{"compound": "chalcopyrite silver indium disulfide", "space_group": "I4̄2d, tetragonal", "method": "DD-RSH-CAM with spin-orbit coupling", "calculated band gap [eV]": 1.93, "observed": "band gap = 1.9 eV (chalcopyrite, direct, at unspecified low temperature, electroreflectance)"}